{"compound": "Zn at the Σ7 symmetric tilt grain boundary with [0001] tilt axis and (21-30) boundary plane in hcp Ru", "system": "substitutional at a Ru site 1.1 Å from the GB plane, one solute per 0.61 nm²", "method": "r²SCAN", "remark": "this method missed its lab check", "segregation energy ΔE_seg from a bulk Ru substitutional site (negative if bound) [eV]": -0.40}